Compound  Space group  Case  Theory  ⟨d(N–Si)⟩ (other N of the defect pair, 3 neighbors, 64-site cell, 1 k-point) [angstrom]  Mean separation of one of the defect's two nitrogen atoms from 3 neighbouring silicon atoms in a cell of 64 lattice sites sampled at one k-point [angstrom]  net spin magnetic moment [μ_B]
diamond cubic Si  Fd-3m  N on Si's site next to N on Si's site, charge 0, D3d symmetry  r²SCAN  1.839  1.839  0